First-principles data

crystal  symmetry  case  functional  result
EuZnSi (0001) surface  P63/mmc, no. 194  outermost layer a half-occupied layer of Eu, subsurface ZnSi  r²SCAN  surface relaxation Δz of the outer Eu atoms (relative to the slab center, outward positive) -0.29 Å
Sr2ZnRuO6 (20-1) surface  C2/m, no. 12  outermost layer a half-occupied layer of Zn, subsurface SrO2  r²SCAN  surface relaxation Δz of the outer Zn atoms (relative to the slab center, outward positive) -0.61 Å
MoMn2P12 (001) surface  C2/c, no. 15  outermost layer P, subsurface Mn  r²SCAN  surface relaxation Δz of the outer P atoms (relative to the slab center, outward positive) -0.17 Å
Pt5SnP (100) surface  P4/mmm, no. 123  outermost layer a half-occupied layer of Pt2Sn, subsurface Pt3P  r²SCAN  surface relaxation Δz of the outer Pt atoms (relative to the slab center, outward positive) -0.26 Å; surface relaxation Δz of the outer Sn atoms (relative to the slab center, outward positive) -0.20 Å
BaAg2MnV2O8 (0001) surface  P-3, no. 147  outermost layer a half-occupied layer of Ba, subsurface O  r2SCAN+U  surface relaxation Δz of the outer Ba atoms (relative to the slab center, outward positive) -0.27 Å
PtGaTaO6 (110) surface  P42nm, no. 102  outermost layer 3 O, subsurface Pt2Ga2Ta2O6  r²SCAN  surface relaxation Δz of the outer O atoms (relative to the slab center, outward positive) 0.01 Å
Pd3As  I-4  (110) surface, ending in 2 Pd over PdAs  r²SCAN  surface relaxation Δz of the outer Pd atoms (relative to the slab center, outward positive) -0.21 Å
AgF (0001) surface  P63/mmc, no. 194  outermost layer a half-occupied layer of F, subsurface Ag  r²SCAN  surface relaxation Δz of the outer F atoms (relative to the slab center, outward positive) -0.49 Å